1. OH-terminated α-cristobalite SiO$_2$(101) with 4.9 single Si-OH groups per nm², band of the C-H stretch of CH2 bonded to C and N (the higher in wavenumber of 2 such; one mode per cell) at the reacting site before the step O-Hf(NEtMe)(OH)2* + H2O → O-Hf(OH)3* + HNEtMe (earlier: Hf(NEtMe)4 binds at O-H and loses NEtMe as HNEtMe, then H2O replaces the grafted group's NEtMe with OH, releasing HNEtMe (twice)), simulation cell of 1.6 nm²: DFT-PBEsol (remark: such values missed their lab check in r2SCAN+rVV10) harmonic wavenumber 2978 cm-1
2. β-Si3N4(0001) with 6.0 NH2 and 6.0 NH per nm², band of the Si-C stretch of CH3 bonded to Si (the lower in wavenumber of 2 such; one mode per cell) at the reacting site after the step N-H* + SiMe2(NMe2)2 → N-SiMe(NMe2)2* + CH4, 1.5 nm² cell: rev-vdW-DF2 (remark: such values missed their lab check in r2SCAN+rVV10; the product may have lower forms) harmonic wavenumber 695 cm-1
3. AlN(10-10), with one OH on each top Al and one H on each top N, band of the O-H stretch of OH bonded to Al (one mode per cell) at the reacting site after the step O-H* + MoO2Cl2 → O-MoO2Cl* + HCl, 0.9 nm² cell: DFT-PBEsol (remark: the product may have lower forms) harmonic wavenumber 3725 cm-1
4. monoclinic HfO$_2$ (space group P2$_1$/c), complex formed by substitutional Ta on the Hf site and H at an interstitial site ($\mathrm{Ta_{Hf}}$–$\mathrm{H_{i}}$), charge -1, C1 symmetry, local vibrational mode: the 2nd highest of 3: DFT-r2SCAN harmonic wavenumber 1298 cm-1, harmonic wavenumber (D in place of the defect's H) 943 cm-1
5. otherwise hydrogen-terminated Si(110) surface, band of the wag of SiH2 bonded to C and Ge (mixed with the rock of CH3 bonded to Si; Si-C stretch of CH3 bonded to Si; one mode per cell) at the reacting site after the step SiH3CH3(g) → SiH2CH3* + H* (at two bonded surface atoms (bare Ge and bare Ge)), simulation cell of 1.3 nm²: r²SCAN+rVV10 (remark: the product may have lower forms) harmonic wavenumber 679 cm-1, harmonic wavenumber with D in place of H 501 cm-1